First-principles data

When V2Al [I4/mmm] is calculated with r²SCAN, the near-Fermi-level density of states (DOS, window half-width ≈ 0.2 eV) is 0.831 states/eV per atom, the average band velocity magnitude at EF is 3.020 10⁵ m/s, the G_VRH is 98.03 GPa, the VRH Young's modulus is 244.4 GPa, the elastic constant C11 is 254.1 GPa and the elastic constant C12 is 141.2 GPa.
When HgCs [No. 221] is calculated with MACE-MPA-0 (machine-learned potential), the cell volume per atom is 50.6 A^3/atom.
When AuMn3N [No. 115] (biaxial ε∥ = +1.5%, (110) plane) is calculated with r²SCAN, the a-axis length is 4.082 angstrom, the c-axis length is 4.025 angstrom, the ρ_calc is 9.307 g/cm³, the average distance from each atom to its closest neighbor is 2.187 angstrom, the shortest Au–neighbor distance in the first coordination shell is 2.827 angstrom and the maximum first-shell bond length around gold is 2.924 angstrom.
We ran GGA-PBEsol on vacancy-ordered double perovskite Rb2SeBr6 [No. 225] and found that its theoretical min. direct gap is 1.958 eV.
When HfZrSe2Te2 [No. 10] (+3% [100] uniaxial strain) is calculated with HSE, the theoretical VBM–CBM gap is 0.00 eV.
When Ag3LiSc4 [No. 123] is calculated with GGA-PBEsol, the cell volume per atom is 19.6 A^3/atom.
We ran r²SCAN on Hg2MgSSe2 [No. 156] (using the MgCd2SSe2 cell parameters) and found that its average distance from each atom to its closest neighbor is 2.736 angstrom and its average of the 6 shortest interatomic distances from the Hg site is 2.819 angstrom.
We ran PET-OMAD-S (machine-learned potential) on In3Ga4AlN8 [Pm] and found that its ΔEf is -0.44 eV per atom.
When W5Ti4Hf [No. 123] is calculated with r²SCAN+D3(BJ)+SOC, the cell volume per atom is 16.1 A^3/atom.
When COTe [No. 160] (+2% strain along the [11-20] axis, no transverse cell relaxation) is calculated with vdW-DF-cx, the total energy per atom referenced to zero strain is 0.003 meV/atom and the σ_uniaxial (tensile > 0) is 0.142 GPa.
We ran GGA-PBEsol on PdCs2O2 [No. 71] and found that its ρ_calc is 6.846 g/cm³, its average distance from each atom to its closest neighbor is 2.456 angstrom, its a-axis length is 3.296 angstrom, its cell length b is 6.251 angstrom, its c-axis length is 9.518 angstrom and its average of the 17 shortest interatomic distances from the Cs site is 3.401 angstrom.
When TlLuSe2 [No. 166] is calculated with r²SCAN, the B0 is 44 GPa.